DFT results

Sc₅SnSe₄ (scandium tin selenide) in I4/m by OFR2 => density of states within about 0.4 eV of the Fermi level 0.540 states/eV per atom
ZrCo₂BSi in I4mm, zinc-for-cobalt substitution, site fraction 1/10 by PET-OMat-S (machine-learned potential) => substitution energy 1.6 eV
Hf₂S₃Se in Pm by HSE06+D3 => mean spacing of the layers 6.122 Å
CsK₂ScP₂O₈ in P-3m1, neutral cesium on the potassium site, 28-atom simulation cell by DFT-r2SCAN => mean outward shift of the defect site's first shell of neighbours 0.054 Å, largest shift of a host atom 0.158 Å
ecandrewsite (zinc metatitanate), iridium-for-titanium substitution, 25% Ir-doped by mBJ => net spin moment of the cell 1 μB, largest spin moment on one atom 0.696 μB
Sc-Co compound ScCo₂ in P6₃/mmc, (10-10) surface, 4.1 Å thick film by r2SCAN+rVV10 => spin polarisation near the Fermi level -15.59 %, largest spin moment on one atom 1.841 μB
K₂CeCuAgS₄ in Cm by PET-OMat-S (machine-learned potential) => formation energy -1.2 eV/atom
ZrGeO4 in I41/a, La substituting for Zr, 1 in 4 by DFT-HSE06 => calculated widest gap near the Fermi level 4.277 eV, calculated gap between filled and empty levels 1.087 eV, net spin moment of the cell 1 μB, largest spin moment on one atom 0.403 μB
Au4AgCu2Sn5 in P3m1, Zn substituting for Au (site 2 of 4), 1 in 12 by DFT-PBEsol => substitution energy 0.5 eV
MnFe₂Ge (manganese iron germanide) in F-43m by DFT-PBEsol => elastic Debye temperature 504.9 K
Ti-Ru-Rh-Zn compound TiRuRhZn, (110) film, ~9 Å thick, outermost Rh replaced by Ir by optPBE-vdW => calculated band gap 0.0 eV
Cr-Au compound CrAu₈ in I4/mmm, platinum-for-gold substitution (next to 10 Au and 2 Cr), site fraction 1/24 by PET-OMat-S (machine-learned potential) => substitution energy -0.1 eV
MgZn₃O₄ (magnesium zinc oxide) in I4/mmm, (100) surface, 6.4 Å thick film by PBEsol+D3(BJ) => electron affinity 3.4 eV
dimanganese boride in I4/mcm, magnesium-for-manganese substitution, site fraction 1/16 by DFT-r2SCAN (remark: doubtful) => density of states within about 0.4 eV of the Fermi level 0.423 states/eV per atom, spin polarisation near the Fermi level -20.07 %, net spin moment of the cell 6.346 μB, largest spin moment on one atom 2.904 μB
TiWCo3Al3 in P-4m2, neutral Co vacancy (next to 4 Al, 4 Co and 4 W), 32-atom cell by DFT-PBEsol (remark: doubtful) => density of states within about 0.4 eV of the Fermi level 0.939 states/eV per atom, spin polarisation near the Fermi level 3.13 %, net spin moment of the cell 0.304 μB, largest spin moment on one atom 0.949 μB
Ca3MgB16 in Pm by DFT-r2SCAN => volume 10 Å³/atom